First-principles data

Formula; System; Theory; Remark; Result
the reaction CH3C* → CH2C* + H* on Si-terminated HfSi(210) (axes b < c < a); -; optB88-vdW//rev-vdW-DF2; not checked against measurements; reaction energy with each species adsorbed separately 0.21 eV
CHCHCCH* dissociation to CHCCHC* + H* at the (211) surface of iridium; -; rev-vdW-DF2; -; "breaking C-H bond distance at the TS 1.57 Å; magnitude of the imaginary vibrational wavenumber at the saddle point, slab kept rigid 940 1/cm; net atomic Bader charges summed over the adsorbate in the transition state -0.66 e; ΔE_ZPE‡ for the forward reaction -0.16 eV"
amorphous In-Zn mixed oxide with a molar In-to-Zn ratio of 1:3; "In atom (bonded to 6 O; 2.79 Å from the defect) at interstitial H (charge -1; as H on metal; nearest metals Zn at 1.6 Å, Zn at 1.7 Å, In at 2.7 Å, Zn at 2.7 Å and In at 2.8 Å)"; HSE06 on r²SCAN geometries; "such values missed their lab check, which had only other elements; a learned potential made the glass; usually not the lowest form at this charge"; C_Q (e²qQ/h) of ¹¹⁵In -87 MHz
CHOH* dissociation to COH* + H* at the (211) surface of rhodium; -; RPBE//rev-vdW-DF2; no saddle, as the path falls straight to the products; activation energy along the proposed path, from the adsorbed reactant 0.50 eV
the aqueous equilibrium [Ga(H2O)6]³⁺ + C5H5N ⇌ [Ga(C5H5N)(H2O)5]³⁺ + H2O; ligand, in any protonation state: pyridine; ωB97M-V/SMD//B3LYP-D4 with 12 explicit outer waters plus a DLPNO-CCSD(T) correction found without them; "the same calculation in ωB97M-V/SMD missed its lab check; the method's mean absolute error on like measurements is 2.3 log units"; log10 K_assoc at T = 25 °C 4.1
the reaction SiHF3* → SiF3* + H* on Si-terminated tetragonal WSi2(112); -; harmonic transition-state theory on r²SCAN+rVV10//rev-vdW-DF2; the same calculation in rev-vdW-DF2 missed its lab check on barriers; "log10 k_f(200 °C) in s⁻¹ 5.8; log10 k_f(300 °C) in s⁻¹ 6.8; log10 k_f(400 °C) in s⁻¹ 7.5; log10 of the backward rate constant in site⁻¹ s⁻¹ at 300 °C and unit coverages -3.4; log10 of the reactive sticking coefficient at 300 °C -6.3"
methyl-terminated amorphous SiO2 with residual OH (2.8 Si-CH3 and 1.4 OH per nm²), a model of SiOCH; "MoCl5 adsorbed on a full inhibitor layer of (dimethylamino)trimethylsilane (bound by SiMe3(NMe2) + H* → SiC3H9* + C2H7N; 0.7 per nm²), 1.45 nm² cell"; transition-state theory on optB88-vdW//r²SCAN+rVV10; "not checked against measurements; one patch of a glass that a learned potential made; the slab may have a lower form; with estimated vibrations"; "log10 of the rate coefficient for molecular desorption in s⁻¹ at 250 °C 10.8; log10 of the rate coefficient for molecular desorption in s⁻¹ at 400 °C 12.1; log10 of the rate coefficient for molecular desorption in s⁻¹ at 550 °C 12.9"
anatase TiO2 with 1 La for Ti and 1 Ta for Ti in 16 formula units; lowest arrangement found, stress-free, space group C2, the ideal anatase cell's axes a ≤ b; DFT (LDA); "not checked against measurements; the cell is polar, so this may be a frozen ferroelectric's response; includes local shifts around the defects"; ionic dipole moment per unit volume from formal charges 3.2 μC cm⁻²